Simulation summary

Al$_{2}$Ca$_{2}$MgSe$_{6}$ [P1, #1] was studied in optPBE-vdW (remark: doubtful: the cell and its end members may not have kept one structure), where its energy of mixing ΔE$_{mix}$ (reference states: Mg$_{3}$Al$_{2}$Se$_{6}$ and Ca$_{3}$Al$_{2}$Se$_{6}$, both in space group R3) equals 33.72 meV atom⁻¹.